Li3 Pb1 (Fm-3m) was studied in linear response in PBEsol, where its electron-phonon coupling constant equals 0.47.
Within DFT-r2SCAN, Ce1 Li2 N2 (P-3m1) is found to have a ρ_calc of 5.02 g/cm³, an energy relative to competing phases of -145 meV per atom and a cohesive energy of the solid of 4.46 eV atom⁻¹.
Within r²SCAN+rVV10, averaged at 300 K, Mg2 P2 Se6 (P-31m) is found to have an avg. mh* of 0.77 mₑ.
Within DFT-r2SCAN, Ta1 Ti1 Zn1 (I4mm) (remark: the magnetic order is undecided) is found to have a total magnetic moment per atom of 0.00 Bohr magnetons per atom.
K2 O4 W1 (C2/m) was studied in DFT-r2SCAN, where its optical permittivity ε_opt equals 2.53, its wavenumber of the softest optical phonon equals 36 1/cm, its highest Γ-point phonon frequency including LO–TO splitting equals 942 1/cm and its in-phase vibration frequency of K and its periodic replicas equals 131 1/cm.
Within rev-vdW-DF2, F1 N1 Sr1 (P-3m1) is found to have a total magnetic moment per atom of 0.00 Bohr magnetons per atom.
Al1 Er1 O3 (Pnma) was studied in DFT-r2SCAN, where its formation energy per atom equals -3.69 eV atom⁻¹.
Sn3Se2S4 (P-3m1) was studied in r²SCAN+rVV10, where its mean atomic volume equals 24.4 Å3/atom.
Within DFT-r2SCAN, Br6 In2 Zr1 (Fm-3m) is found to have a theoretical Kane energy at the minimum direct band gap of 0.00 eV.
Within DFT-r2SCAN, Ta3NiH (P42/mmc) is found to have a mean atomic volume of 13.7 Å3/atom.
KNa2Nb2O4 (R-3m) was studied in DFT-PBEsol, where its ρ_calc equals 4.70 g/cm³ and its DOS at EF equals 0.04 per eV per atom.
Br6 Na2 Pd1 (P-31m) was studied in rev-vdW-DF2, where its total magnetic moment per atom equals 0.00 Bohr magnetons per atom.
Within DFT-r2SCAN, Cd1 La1 Pd1 (P-62m) is found to have a r2SCAN electron-phonon resistivity at 300 K in the lowest-resistivity direction of 35.66 uOhm cm.
Cu1 Hf2 (I4/mcm) was studied in DFT-r2SCAN, where its ρ_calc equals 12.68 g/cm³, its energy relative to competing phases equals 65 meV per atom, its cohesive energy of the solid equals 5.63 eV atom⁻¹ and its DOS at EF equals 1.19 per eV per atom.
Ag1 Au2 Y2 (I4/mmm) was studied in DFT-r2SCAN, where its formation energy per atom equals -0.71 eV atom⁻¹.
Within DFT-r2SCAN, Ga2 Mg2 O5 (C2/m) is found to have a formation energy per atom of -2.48 eV atom⁻¹.
Within r²SCAN+rVV10, Cr1 P1 Se3 (C2/m) is found to have a total magnetic moment per atom of 0.65 Bohr magnetons per atom.
H1 Ta1 (P4/nmm) was studied in DFT-r2SCAN, where its total magnetic moment per atom equals 0.00 Bohr magnetons per atom.
In1 Li5 O4 (P2/m) was studied in r²SCAN+rVV10, where its total magnetic moment per atom equals 0.00 Bohr magnetons per atom.
Within DFT-r2SCAN, K1 S2 Zr1 (R-3m) is found to have a total magnetic moment per atom of 0.00 Bohr magnetons per atom.
Within r²SCAN+rVV10, Al2 P2 Sr1 (P6_3/mmc) is found to have a theoretical bandgap energy of 0.36 eV.
ordered Mg0.5Zn0.5SiO3 (Pbcn) was studied in an optimally tuned hybrid with spin-orbit coupling, where its theoretical bandgap energy equals 7.65 eV.
K1 O5 Sb3 (P2_1/c) was studied in r²SCAN, of the electrons alone, at long wavelengths, where its index of refraction equals 1.973 and its Δn equals 0.141.
Dion–Jacobson layered perovskite RbBiNb2O7 was studied in DFT-HSE06, where its theoretical bandgap energy equals 3.97 eV.